RPBE ΔSCF on r2SCAN+rVV10 geometries predicts that a surface W atom (bonded to H and 10 W; level with the adsorbate-free surface's top heavy atom; one of 3 alike) beside reacted H2 (split into 2 × H (on W)) on bare W(110) (coverage 0.88 per nm²) (remark: its lab check passed, but had no case like this; other products may be lower) has a W 4f7/2 binding energy (referenced to the Fermi level, calibrated to one measured line) of 31.22 eV and a W 4f7/2 CLS relative to the substrate component of -0.17 eV.